Computed values

Calculations on GePoO4 (space group I41/amd) with r2SCAN+D4 yield a total magnetic moment per atom of 0.00 μ_B/atom.
Calculations on Na10Ba2O7 (space group P-3m1) with r2SCAN+rVV10 yield a total magnetic moment per atom of 0.00 μ_B/atom.
Calculations on tetragonal Na4PdF2 (space group No. 139) with r2SCAN meta-GGA yield a total magnetic moment per atom of 0.00 μ_B/atom.
Calculations on trigonal Ca2NbON2 (space group No. 164) with r2SCAN+rVV10 yield a total magnetic moment per atom of 0.00 μ_B/atom.
Calculations on orthorhombic LiHgZn (space group No. 62) with r2SCAN meta-GGA yield a total magnetic moment per atom of 0.00 μ_B/atom.
With r2SCAN+rVV10, we obtain for orthorhombic Ba6Ti5GeO18 (space group No. 38) a total magnetic moment per atom of 0.00 μ_B/atom.
With DFT (PBEsol), we obtain for ZrTc3 (space group Fm-3m) a total magnetic moment per atom of 0.00 μ_B/atom.
With HSE06+D3, we obtain for Al2SeS2 (space group I41md) a total magnetic moment per atom of 0.00 μ_B/atom.
With DFT (PBEsol), we obtain for monoclinic LaBeB3O7 (space group No. 7) a total magnetic moment per atom of 0.00 μ_B/atom.
With r2SCAN meta-GGA, we obtain for TlPbSe2 (space group I-42m) a total magnetic moment per atom of 0.00 μ_B/atom.
Calculations on Ni3Ga2Al (space group P6/mmm) with r2SCAN meta-GGA yield a total magnetic moment per atom of 0.00 μ_B/atom.
With r2SCAN+rVV10, we obtain for orthorhombic Pb2MoO4F2 (space group No. 41) a total magnetic moment per atom of 0.00 μ_B/atom.
Calculations on monoclinic NaPS2 (space group No. 15) with HSE06+D3 yield a total magnetic moment per atom of 0.00 μ_B/atom.
Calculations on rhombohedral Li5NbAl2 (space group No. 166) with r2SCAN meta-GGA yield a total magnetic moment per atom of 0.00 μ_B/atom.
With r2SCAN meta-GGA, we obtain for orthorhombic PbGeS3 (space group No. 62) a total magnetic moment per atom of 0.00 μ_B/atom.
With r2SCAN+rVV10, we obtain for K2TiO3 (space group Pna21) a total magnetic moment per atom of 0.00 μ_B/atom.